DFT results

At the DFT (r2SCAN) level, a nearest-neighbor F_O–Y_Hf pair in hafnium(IV) oxide (space group Pca2_1) shows a metastable acceptor level (0/-1) above Ev of 4.91 eV.